First-principles data

1. AgAsS₂ [C2/c]: HSE06 hybrid DFT calculated lowest direct bandgap 2.51 eV, calculated band gap with SOC 2.40 eV [measured: AgAsS2 (phase not stated): smallest direct gap = 2.14 eV (293 K, photoconductivity spectral maximum), band gap = 1.95 eV]
2. AmOAt [P4/nmm]: HSE06 hybrid DFT calculated lowest direct bandgap 1.78 eV
3. AgScPaS₄ [Imma]: HSE06 hybrid DFT calculated lowest direct bandgap 1.53 eV
4. Tl₂Co₃F₈ [C2/m]: HSE06 hybrid DFT calculated lowest direct bandgap 4.38 eV, calculated band gap with SOC 4.07 eV
5. Na₆O(PO₄)I [F-43m]: r2SCAN meta-GGA calculated lowest direct bandgap 3.20 eV, calculated band gap with SOC 3.12 eV
6. Ca₂Al₂Se₅ [P-3m1]: HSE06 hybrid DFT calculated lowest direct bandgap 1.69 eV, calculated band gap with SOC 1.55 eV, calculated smallest same-k valence-to-conduction gap with SOC 1.55 eV
7. Ba2CoF6 [Cmce]: HSE06 hybrid DFT calculated lowest direct bandgap 5.22 eV
8. BaCeI₄ [C2/c]: HSE06 hybrid DFT calculated lowest direct bandgap 0.88 eV
9. TlMnPaO₆ [P312]: HSE06 hybrid DFT calculated lowest direct bandgap 3.46 eV, calculated band gap with SOC 3.18 eV
10. Ba₂ZnSbP [P2₁/m]: HSE06 hybrid DFT calculated lowest direct bandgap 0.95 eV, calculated band gap with SOC 0.92 eV, calculated smallest same-k valence-to-conduction gap with SOC 0.92 eV
11. KLa₂PtO₅ [P4/mbm]: HSE06 hybrid DFT calculated lowest direct bandgap 1.31 eV
12. Sr₂CuP₂ [C2/m]: HSE06 hybrid DFT calculated lowest direct bandgap 0.53 eV, calculated band gap with SOC 0.38 eV, calculated smallest same-k valence-to-conduction gap with SOC 0.53 eV
13. RbTlSnS₃ [Cmcm]: r²SCAN+rVV10 calculated lowest direct bandgap 1.64 eV, calculated band gap with SOC 1.56 eV
14. Tl₃TeCl₇ [Cm]: HSE06 hybrid DFT calculated lowest direct bandgap 2.97 eV, calculated band gap with SOC 2.84 eV, calculated smallest same-k valence-to-conduction gap with SOC 2.85 eV
15. Eu₂FeH₆ [Fm-3m]: HSE06 hybrid DFT calculated lowest direct bandgap 2.19 eV
16. Sn2GeTe3 [P-3m1]: HSE06 hybrid DFT calculated lowest direct bandgap 0.28 eV, calculated band gap with SOC 0.00 eV
17. AlPSe₄ [P-42c]: HSE06 hybrid DFT calculated lowest direct bandgap 2.66 eV, calculated band gap with SOC 2.42 eV
18. V(SeO3)2 [P21/c]: HSE06 hybrid DFT calculated lowest direct bandgap 2.33 eV
19. CdPd2(PO4)2 [Fddd]: HSE06 hybrid DFT calculated lowest direct bandgap 2.63 eV, calculated band gap with SOC 2.62 eV
20. Cs₂CuVSe₄ [Fddd]: HSE06 hybrid DFT calculated lowest direct bandgap 2.32 eV, calculated band gap with SOC 1.95 eV
21. Hg₃Cd₃P₂Cl₆ [P-3m1]: r²SCAN+rVV10 calculated lowest direct bandgap 2.98 eV, calculated band gap with SOC 2.77 eV
22. Ca₅Sn₃Br [C2/m]: r2SCAN meta-GGA calculated lowest direct bandgap 0.37 eV, calculated band gap with SOC 0.11 eV
23. Sr₂ZnNpS₅ [Cmc2₁]: r2SCAN meta-GGA calculated lowest direct bandgap 1.27 eV, calculated band gap with SOC 1.11 eV
24. Cs₄In₂S₅ [P-1]: HSE06 hybrid DFT calculated lowest direct bandgap 3.28 eV, calculated band gap with SOC 3.28 eV